DFT results

| Crystal | Space group | Functional | Remark | Result |
|---|---|---|---|---|
| Zn3BeS4 | R3m, rhombohedral | r²SCAN with independent particles and HSE06's gap | - | Abbe number 22.6; spread of the onset of absorption between polarisations 0.20 eV; electronic permittivity by independent particles 5.13 |
| CuHg2BS4 | I-4, tetragonal | HSE06 hybrid DFT | - | lattice thermal conductivity in its best direction at 300 K by the Boltzmann equation in HSE06 1.19 W/(m K) |
| SrZnF4 | Cmc21, orthorhombic | r²SCAN+rVV10 | without LO-TO splitting | top optical phonon 490 cm-1 |
| Sr3Bi2O | Cmcm, orthorhombic | r²SCAN+rVV10 | - | net moment 0.00 μB/atom |